Calculated properties

SevenNet-0 (machine-learned potential) predicts that ScRuNiSi<sub>2</sub> (I-4m2, tetragonal) has a modulus of rigidity (Hill average) of 35.77 GPa, an aggregate Young's modulus Y (VRH) of 99.38 GPa, an elastic stiffness c11 of 179.8 GPa, an elastic stiffness c12 of 121.2 GPa, an elastic stiffness c13 of 131.0 GPa and an elastic stiffness c33 of 234.8 GPa.

PET-MAD-S 1.6 (machine-learned potential) gives KRbPt<sub>2</sub>F<sub>12</sub> (R-3m, rhombohedral) a modulus of rigidity (Hill average) of 9.32 GPa, an aggregate Young's modulus Y (VRH) of 24.50 GPa, an elastic stiffness c11 of 40.59 GPa, an elastic stiffness c12 of 18.34 GPa, an elastic stiffness c13 of 8.08 GPa and an elastic stiffness c33 of 47.37 GPa.